formula & symmetry & case & method & remark & result \\
\hline
YLuH2O2S2 & Pm & - & hybrid DFT (HSE06) & - & hole mass (harmonic mean over directions) 0.926 m_e; energy of mixing from YHOS and LuHOS in the P21/m structure 0.888 meV/atom \\
Ba2Cd2Se3SO16 & P1 & - & DFT (PBEsol) & doubtful & hole mass (harmonic mean over directions) 3.420 m_e \\
W2SO5 & P4mm & - & DFT (PBEsol) & - & hole mass (harmonic mean over directions) 1.255 m_e; shear modulus (Hill average) 40.04 GPa; Young's modulus (Hill average) 96.56 GPa; Poisson's ratio (Hill average) 0.206; highest zone-centre vibration of the computed cell 1047 cm⁻¹ \\
In3AlPAs3 & Pmm2 & - & DFT (r2SCAN) & - & hole mass (harmonic mean over directions) 0.134 m_e \\
Cd2HgO3 & Cc & - & rev-vdW-DF2 & doubtful & hole mass (harmonic mean over directions) 1.285 m_e \\
CaZnCdTeO6 & R3 & - & DFT (r2SCAN) & - & hole mass (harmonic mean over directions) 2.973 m_e; energy of mixing from CaZn2TeO6 and CaCd2TeO6 in the R3 structure 34.85 meV/atom \\
Hf4PtS10 & C2/m & - & DFT (LDA) & - & hole mass (harmonic mean over directions) 0.856 m_e \\
Hf2SSe3 & Pmn21 & two-dimensional structure, thickness of 2 layers & rVV10 & - & hole mass (harmonic mean over directions) 0.195 m_e \\
InGa3P2As2 & Cm & - & hybrid DFT (HSE06) & - & hole mass (harmonic mean over directions) 0.233 m_e; energy of mixing from In2PAs and Ga2PAs in the Pmc21 structure 23.94 meV/atom \\
BaHBr2 & Pm & - & DFT (PBEsol) & doubtful & hole mass (harmonic mean over directions) 3.600 m_e \\
Mg2Ga2S2Se3 & P-3m1 & - & r²SCAN+D3(BJ) & - & hole mass (harmonic mean over directions) 0.567 m_e \\
Ba3Mo2O9 & R-3c & - & GAM & - & hole mass (harmonic mean over directions) 7.446 m_e \\